Computed values

With HSE06, we obtain for CsMgZnBO3Br2 [R3, No. 146] a computed band-gap energy of 5.50 eV.

With PET-OMat-S (machine-learned potential), we obtain for Pb4Cd2S3Se3 [C2/m, No. 12] (uniaxial strain ε = +2.25% along [010]) a lowest zone-center optical phonon frequency (negative if imaginary) of -43.05 cm-1.

With PBEsol, we obtain for TiPdGe [F-43m, No. 216] (under biaxial strain of -0.75% in the (110) plane) a lowest zone-center optical phonon frequency (negative if imaginary) of 209.1 cm-1.

With r²SCAN, we obtain for TiV2Ru [F-43m] (at 3 GPa) (remark: without LO-TO splitting) a highest-frequency Γ mode without LO–TO splitting of 291 cm-1.

With BEEF-vdW, we obtain for double perovskite Sr2AlTaO6 (uniaxial strain ε = -1.2% along [001]) a strain energy of 1.354 meV atom⁻¹ and a uniaxial normal stress (compression negative) of -2.835 GPa.

Calculations on TiPTe [Immm, No. 71] with PBEsol yield a formation energy from the elements of -0.82 eV per atom.

With PBEsol, we obtain for Ca3NbVO8 [Cm, No. 8] a harmonic mean of the directional hole effective masses of 2.425 m_e and a maximum phonon frequency at Γ (simulation cell) of 900.9 cm-1.

With HSE06, we obtain for HgBe2S2Se [R3m, No. 160] a computed direct gap Eg,dir of 1.231 eV.

With r²SCAN, we obtain for CsKBe2Br6 [Cm, No. 8] (+1.5% biaxial strain in (100), no Poisson relaxation) (remark: without LO-TO splitting) a highest-frequency Γ mode without LO–TO splitting of 537 cm-1.

With PBEsol, we obtain for HfTaAl2 [Cmmm, No. 65] an intrinsic resistivity at 300 K of 19.7 uOhm cm.

With optPBE-vdW, we obtain for VHf2NbC4 [Cmmm, No. 65] (cell parameters taken from VTa2NbC4) a D(E) averaged from about 0.2 eV below to about 0.2 eV above EF of 0.385 states/eV per atom.

With r²SCAN, we obtain for Nb3Mo3SnGe [R3, No. 146] an average volume per atom of 16.7 Å³/atom.

With HSE06, we obtain for Ga2Al2N3Sb [Cmm2] a computed band-gap energy of 0.00 eV.

Calculations on VMnRu2 [P4/mmm, No. 123] with AM05 yield a D(E) averaged from about 0.2 eV below to about 0.2 eV above EF of 0.649 states/eV per atom, a mean Fermi speed of 3.534 10⁵ m/s, a spin polarization P close to the Fermi level of 20.66 % and a maximum site-projected spin moment of 3.008 Bohr magnetons.

With r²SCAN, we obtain for LiMgBO3 [P-1, No. 2] (cell parameters taken from LiCdBO3) (remark: without LO-TO splitting) a highest-frequency Γ mode without LO–TO splitting of 1233 cm-1.

With PBEsol, we obtain for CaCoPtO6 [P312] (remark: without LO-TO splitting) a highest-frequency Γ mode without LO–TO splitting of 653 cm-1.

Calculations on In3B2As5 [I-4m2, No. 119] with r²SCAN yield a D(E) averaged from about 0.2 eV below to about 0.2 eV above EF of 0.043 states/eV per atom.

Calculations on NaBrF2 [P6_3/mmc, No. 194] (uniaxial strain ε = -1.5% along [0001]) with PBEsol yield an average volume per atom of 18.2 Å³/atom.

With HSE06, we obtain for CsKAuAs [Ama2, No. 40] (remark: without LO-TO splitting) a highest-frequency Γ mode without LO–TO splitting of 205 cm-1.

With r²SCAN, we obtain for PbGaAlSe4 [P4/nbm, No. 125] (cell parameters taken from PbGaAlS4) a lowest zone-center optical phonon frequency (negative if imaginary) of 21.71 cm-1.

Calculations on As5P3 [P3m1, No. 156] with r2SCAN+D3(BJ) yield a calculated density of 4.165 g cm⁻³, a mean nearest-neighbour (NN) spacing of 2.381 Å, a length of lattice vector a of 6.945 Å, a c-axis length of 4.462 Å, a mean interatomic distance between phosphorus and its 3 nearest neighbouring atoms of 2.372 Å and a mean interatomic distance between arsenic and its 3 nearest neighbouring atoms of 2.410 Å.

Calculations on ordered In0.8Ga0.2P [R3m, No. 160] with GW (G0W0@r2SCAN) yield a computed band-gap energy of 1.35 eV. Experiment gives In0.8Ga0.2P (alloy, F-43m) a band gap of 1.54 eV (single crystal, 300 K, direct, absorption).

With PET-OMat-S (machine-learned potential), we obtain for TaAu [P4/mmm, No. 123] a lowest zone-center optical phonon frequency (negative if imaginary) of 101.1 cm-1.

With r²SCAN, we obtain for Ba2PdSe [R-3m, No. 166] a lowest zone-center optical phonon frequency (negative if imaginary) of 65.09 cm-1, a κl,avg (300 K) of 3.052 W/m-K, a lattice thermal conductivity perpendicular to the c axis at room temperature of 2.921 W/m-K, a c-axis lattice thermal conductivity at room temperature of 3.316 W/m-K and a mean phonon thermal conductivity κph at room temperature, excluding phonon-isotope scattering of 3.117 W/m-K.